First-principles data

We ran rev-vdW-DF2 on the reaction Al(CH3)2Cl* → Al(CH3)Cl* + CH3* on Al-terminated Al3Ti(110) precovered with 6.4 I per nm² (1.4 nm² cell) (remark: this method missed its lab check on clean surfaces' barriers; the layer has a lower arrangement that the search missed; the barrier may be too high, as the path starts above the reactants' lowest state; the surface itself rearranges; counts from the reactant's rearranged layer; the top may be too high, as its layer is in a higher form than the reactant's; DFT didn't follow the whole path) and found that its energy of the transition state relative to the gas-phase reactant is 1.31 eV.
When the splitting of an acac ligand from adsorbed Ru(acac)3, giving adsorbed Ru(acac)2 and co-adsorbed acac, on the ruthenium (10-15) surface precovered with 4.1 CH3 per square nanometre (1.69 nm² cell, acac: acetylacetonate) is calculated with rev-vdW-DF2 (remark: this method missed its lab check on clean surfaces' barriers; any barrier to entering the layer is left out), the energy of the transition state relative to the gas-phase reactant is -3.00 eV.
When SiH(CH3)3* → SiH(CH3)2* + CH3* on Ir(111) with 7.8 CH3/nm² preadsorbed (in-plane cell area 1.03 nm²) is calculated with RPBE//rev-vdW-DF2 (remark: only an estimate, as no saddle converged), the energy of the transition state relative to the gas-phase reactant is 3.86 eV and the energy of the transition state less that on the clean surface, both relative to the gas is 2.15 eV.
When the reaction WF6* → WF5* + F* on Si-terminated tetragonal WSi2(112) precovered with 14.5 Si per nm² (1.24 nm² cell) is calculated with r²SCAN+rVV10//rev-vdW-DF2 (remark: the same calculation in rev-vdW-DF2 missed its lab check on clean surfaces' barriers; the search may have missed a lower arrangement of the layer; the saddle is mainly another motion than the bond's breaking; the top lies below the separated reactants or products), the energy of the transition state relative to the gas-phase reactant is -0.54 eV.
When the reaction SiCl4* → SiCl3* + Cl* on Si-terminated tetragonal MoSi2(112) precovered with 3.6 (Cp) per nm² (in-plane cell area 1.65 nm²) is calculated with RPBE//rev-vdW-DF2 (remark: the barrier may be too high, as the path starts above the reactants' lowest state; the layer rearranges into a higher form than its reference, and a lower one may exist; the search may have missed a lower arrangement of the layer; the saddle is mainly another motion than the bond's breaking), the energy of the transition state relative to the gas-phase reactant is 4.55 eV.
When Cu(acac)2(ads) → Cu(acac)(ads) + acac(ads) on CH3CH(CH2)CH3-precovered θ-CuAl2(001), Al termination (1.6 CH3CH(CH2)CH3/nm²) (1.83 nm² cell, acac: acetylacetonate) is calculated with r²SCAN+rVV10//rev-vdW-DF2 (remark: the same calculation in rev-vdW-DF2 missed its lab check on clean surfaces' barriers; the surface itself rearranges; counts from the reactant's rearranged layer), the energy of the transition state relative to the gas-phase reactant is -4.98 eV.
We ran RPBE//rev-vdW-DF2 on CH3OH* dissociation into CH3* and OH* on Mo(321) with 1.2 preadsorbed C6H6 per nm² (in-plane cell area 1.67 nm²) (remark: any barrier to entering the layer is left out) and found that its energy of the transition state relative to the gas-phase reactant is 0.41 eV.
When the step SiH2I2* → SiHI2* + H* on Cl-precovered CsCl-type RuSi(110) (Ru/Si termination, 7.2 Cl nm⁻²) (in-plane cell area 0.97 nm²) is calculated with rev-vdW-DF2 (remark: this method missed its lab check on clean surfaces' barriers; the surface itself rearranges; the layer rearranges into a higher form than its reference, and a lower one may exist; any barrier to entering the layer is left out), the energy of the transition state relative to the gas-phase reactant is 0.13 eV.
We ran RPBE//rev-vdW-DF2 on H elimination from adsorbed Rh(CH2CHCH2)(CO)2 to adsorbed Rh(CH2CCH2)(CO)2 on Si-terminated RhSi(011) (MnP-type, lattice axes b < a < c) carrying 20.2 Rh/nm² (in-plane cell area 1.58 nm²) (remark: the surface itself rearranges) and found that its energy of the transition state relative to the gas-phase reactant is -1.61 eV and its energy of the transition state less that on the clean surface, both relative to the gas is -2.29 eV.
We ran optB88-vdW//rev-vdW-DF2 on I loss from SiI2* to give SiI* and I* on the Si-terminated (10-12) facet of TaSi2 already carrying 15.7 Si adatoms per nm² (in-plane cell area 1.53 nm²) (remark: the same calculation in rev-vdW-DF2 missed its lab check on clean surfaces' barriers; the barrier may be too high, as the path starts above the reactants' lowest state; counts from the reactant's rearranged layer; the top may be too high, as its layer is in a higher form than the reactant's; the layer is metastable) and found that its energy of the transition state relative to the gas-phase reactant is -1.93 eV.
When the reaction Sc(Me-amd)Cp2* → Sc(CH3NC(CH3)NCH2)Cp2* + H* on Al/Sc-terminated Al3Sc(111) precovered with 2.5 CH3CH(CH2)CH3 per nm² (2.03 nm² cell, Me-amd: N,N'-dimethylacetamidinate) is calculated with optB88-vdW//rev-vdW-DF2 (remark: the same calculation in rev-vdW-DF2 missed its lab check on clean surfaces' barriers; any barrier to entering the layer is left out), the energy of the transition state relative to the gas-phase reactant is -0.30 eV.
When the elementary step SiHCl3* → SiCl3* + H* on Mo3Si(110) (Si termination) with N(CH3)2 pre-adsorbed at 3.7 per nm² (in-plane cell area 1.35 nm²) is calculated with optB88-vdW//rev-vdW-DF2 (remark: the same calculation in rev-vdW-DF2 missed its lab check on clean surfaces' barriers; the layer rearranges into a higher form than its reference, and a lower one may exist; the search may have missed a lower arrangement of the layer; any barrier to entering the layer is left out), the energy of the transition state relative to the gas-phase reactant is 0.06 eV.
When the reaction Rh(CH2CHCHCH2)(Cp)* → Rh(cyclo[CCHCHCHCH])(CH2CHCHCH2)* + H* on Rh(211) precovered with 1.7 (Cp) per nm² (in-plane cell area 1.78 nm²) is calculated with RPBE//rev-vdW-DF2 (remark: the layer rearranges into a higher form than its reference, and a lower one may exist; the search may have missed a lower arrangement of the layer), the energy of the transition state relative to the gas-phase reactant is 1.08 eV and the energy of the transition state less that on the clean surface, both relative to the gas is 1.75 eV.
We ran RPBE//rev-vdW-DF2 on the reaction SiI3CH3* → CH3* + SiI3* on Sc/Si-terminated ScSi(010) (axes c < a < b) (remark: it probably has a faster way to split; only an estimate, as no saddle converged; a reactant or product has no intact minimum) and found that its energy of the transition state relative to the gas-phase reactant is -0.31 eV.
We ran optB88-vdW//rev-vdW-DF2 on the formation of SiCl2SiCl3* and Cl* from Si2Cl6* on the Co/Si-terminated CoSi(100) slab with Co preadsorbed at an areal density of 20.5 nm⁻² (in-plane cell area 1.17 nm²) (remark: the same calculation in rev-vdW-DF2 missed its lab check on clean surfaces' barriers; further bonds break past the saddle) and found that its energy of the transition state relative to the gas-phase reactant is -0.85 eV.
We ran r²SCAN+rVV10//rev-vdW-DF2 on NiCl2(ads) → NiCl(ads) + Cl(ads) on Ni-terminated δ-Ni2Si(100) (axes b < a < c), Si-precovered at 13.4 nm⁻² (in-plane cell area 1.05 nm²) (remark: the same calculation in rev-vdW-DF2 missed its lab check on clean surfaces' barriers; the saddle is mainly another motion than the bond's breaking) and found that its energy of the transition state relative to the gas-phase reactant is -3.22 eV and its energy of the transition state less that on the clean surface, both relative to the gas is 0.25 eV.